Computed values

Ga3NP2 (P63mc) | DFT (r2SCAN) | formation energy from the elements -0.32 eV/atom
YZrAl (P4/nmm) | optB88-vdW | formation energy from the elements -0.31 eV/atom
LiAlS$_2$O$_8$ (C2/m, No. 12) | DFT (r2SCAN) | formation energy from the elements -2.01 eV/atom
Sc4Sb3Se (Pm-3m) | SCAN+rVV10 | formation energy from the elements -1.23 eV/atom
NaAgYInI$_6$ (R3, No. 146) | r²SCAN+rVV10+SOC | formation energy from the elements -1.28 eV/atom
NaAuSe (F-43m) | DFT-PBEsol | formation energy from the elements -0.38 eV/atom
MgAu4Sn (F-43m) | rSCAN (remark: doubtful: it includes the strain energy of another functional's geometry) | formation energy from the elements -0.12 eV/atom
HfIr2Ga (I4/mmm) | WC (remark: doubtful: it includes the strain energy of another functional's geometry) | formation energy from the elements -0.80 eV/atom
Zr2Ti3VC6 (P4/mmm) | PET-MAD-S 1.6 (machine-learned potential) | formation energy from the elements -0.88 eV/atom
ScIrPdIn (I$\bar{4}$m2, No. 119) | r²SCAN+rVV10 | formation energy from the elements -0.81 eV/atom
W$_2$Cu (P$\bar{3}$m1, No. 164) | DFT (LDA) | formation energy from the elements 0.31 eV/atom
ordered Mg$_{0.5}$Zn$_{0.5}$S (P$\bar{4}$m2, No. 115) | OFR2 | formation energy from the elements -1.19 eV/atom
Co$_4$CuAgAl$_4$ (Pm, No. 6) | DFT-PBEsol | formation energy from the elements -0.09 eV/atom
Hg5S2SeTe2 (R3m) | r²SCAN+D3(BJ)-ATM | formation energy from the elements -0.19 eV/atom
SrCaZnAs2 (Cmc21) | rev-vdW-DF2 (remark: doubtful: it includes the strain energy of another functional's geometry) | formation energy from the elements -1.03 eV/atom
FeRuB2 (Imm2) | DFT-PBEsol | formation energy from the elements -0.28 eV/atom